{"formula": "C1 Mo1 Nb1", "sg": "No. 43", "xc": "DFT-r2SCAN", "volume [Å³ per atom]": 13.1}
{"formula": "Ge2 Pd5", "sg": "No. 15", "case": "F_i", "xc": "DFT-r2SCAN", "remark": "with the framework broken", "binding energy of one added F atom [eV]": 1.14}